Calculated properties

Compound & Symmetry & System & Functional & Result & experimental value \\
\hline
ordered AlP0.5As0.5 & No. 160 & -0.75% uniaxial strain along [11-20] & PBE & unit cell dimension a 3.971 angstrom; lattice parameter c 19.49 angstrom; density 3.007 g cm⁻³; average nearest-neighbor distance ⟨dNN⟩ 2.407 angstrom; shortest P nearest-neighbour distance 2.386 angstrom; longest center-to-vertex distance in the P coordination polyhedron 2.414 angstrom & - \\
Nb2TiVO8 & No. 8 & - & PBEsol & unit cell dimension a 12.23 angstrom; b 3.900 angstrom; lattice parameter c 6.572 angstrom; density 4.565 g cm⁻³; average nearest-neighbor distance ⟨dNN⟩ 1.892 angstrom; interaxial angle β in the conventional cell 106.7 ° & - \\
MnFe3 & Pmm2 & -0.8% biaxial strain in the (010) plane & PBEsol & unit cell dimension a 2.418 angstrom; b 3.872 angstrom; lattice parameter c 4.184 angstrom; density 9.431 g cm⁻³; average nearest-neighbor distance ⟨dNN⟩ 2.384 angstrom; shortest Mn nearest-neighbour distance 2.386 angstrom & - \\
Ge3Si3N8 & C2 & +2.25% biaxial strain in the (010) plane & PBE & unit cell dimension a 9.675 angstrom; b 6.552 angstrom; lattice parameter c 6.795 angstrom; density 4.474 g cm⁻³; average nearest-neighbor distance ⟨dNN⟩ 1.790 angstrom; shortest N nearest-neighbour distance 1.755 angstrom & - \\
La2Sc2FeRh & No. 62 & - & PBE & unit cell dimension a 7.176 angstrom; b 4.554 angstrom; lattice parameter c 17.13 angstrom & - \\
Sn2CGe & No. 160 & +1% uniaxial strain along [1-100] & PBEsol & unit cell dimension a 3.924 angstrom; lattice parameter c 19.81 angstrom; density 6.114 g cm⁻³; average nearest-neighbor distance ⟨dNN⟩ 2.316 angstrom; shortest Sn nearest-neighbour distance 2.196 angstrom; longest center-to-vertex distance in the Sn coordination polyhedron 2.347 angstrom & - \\
2H-SiC & P63mc & +2.4% uniaxial strain along [1-100] & PBEsol & unit cell dimension a 3.130 angstrom; lattice parameter c 5.040 angstrom; density 3.160 g cm⁻³; average nearest-neighbor distance ⟨dNN⟩ 1.893 angstrom; shortest C nearest-neighbour distance 1.893 angstrom; longest center-to-vertex distance in the C coordination polyhedron 1.910 angstrom & unstrained SiC (2H wurtzite, P63mc): density 3.2 g/cm³ (single crystal, X-ray density, X-ray diffraction); unstrained SiC (α, hexagonal, P63mc): a = 3.082, c = 5.039 Å \\
ordered PtGe0.125Si0.875 & No. 6 & -3% uniaxial strain along [001] & PBEsol & unit cell dimension a 5.983 angstrom; b 3.660 angstrom; lattice parameter c 10.89 angstrom; density 12.74 g cm⁻³; average nearest-neighbor distance ⟨dNN⟩ 2.412 angstrom; shortest Ge nearest-neighbour distance 2.485 angstrom & - \\
Re3S4Cl & No. 2 & +3% biaxial strain in the (001) plane & PBE+D3(BJ) & unit cell dimension a 6.534 angstrom; b 6.588 angstrom; lattice parameter c 8.458 angstrom; density 7.199 g cm⁻³; average nearest-neighbor distance ⟨dNN⟩ 2.388 angstrom; shortest Re nearest-neighbour distance 2.325 angstrom & - \\
WMo2N3 & No. 187 & - & PBEsol & unit cell dimension a 2.826 angstrom; lattice parameter c 17.04 angstrom; density 11.77 g cm⁻³; average nearest-neighbor distance ⟨dNN⟩ 2.156 angstrom; shortest Mo nearest-neighbour distance 2.150 angstrom; longest center-to-vertex distance in the Mo coordination polyhedron 2.177 angstrom & - \\
ReSTe & No. 187 & - & PBE+D3(BJ) & unit cell dimension a 3.311 angstrom; lattice parameter c 12.73 angstrom; density 9.501 g cm⁻³; average nearest-neighbor distance ⟨dNN⟩ 2.555 angstrom & - \\
rutile SnO2 & P42/mnm & +2.4% biaxial strain in the (110) plane & PBEsol & unit cell dimension a 4.806 angstrom; lattice parameter c 3.289 angstrom; density 6.592 g cm⁻³; average nearest-neighbor distance ⟨dNN⟩ 2.082 angstrom; shortest Sn nearest-neighbour distance 2.058 angstrom; longest center-to-vertex distance in the Sn coordination polyhedron 2.121 angstrom & unstrained SnO2 (tetragonal, P42/mnm): a = 4.737, c = 3.185 Å, density 7 g/cm³ \\
HfWO5 & No. 6 & -2% biaxial strain in the (001) plane & PBEsol & unit cell dimension a 3.798 angstrom; b 3.719 angstrom; lattice parameter c 6.600 angstrom; density 7.954 g cm⁻³; average nearest-neighbor distance ⟨dNN⟩ 1.887 angstrom; shortest O nearest-neighbour distance 1.787 angstrom & - \\
Bi2FeAlO6 & No. 123 & - & PBE & unit cell dimension a 5.403 angstrom; lattice parameter c 3.775 angstrom; density 8.992 g cm⁻³; average nearest-neighbor distance ⟨dNN⟩ 2.053 angstrom & - \\
Nb2CoAlS2 & No. 6 & -0.5% uniaxial strain along [100] & PBE & unit cell dimension a 5.002 angstrom; b 3.353 angstrom; lattice parameter c 5.918 angstrom; density 6.075 g cm⁻³; average nearest-neighbor distance ⟨dNN⟩ 2.347 angstrom; shortest Nb nearest-neighbour distance 2.453 angstrom & - \\
VNb2GeSi5 & No. 107 & at 6 GPa & PBE & unit cell dimension a 3.219 angstrom; lattice parameter c 24.33 angstrom; density 5.927 g cm⁻³; average nearest-neighbor distance ⟨dNN⟩ 2.612 angstrom; shortest Si nearest-neighbour distance 2.559 angstrom; longest center-to-vertex distance in the Si coordination polyhedron 2.812 angstrom & - \\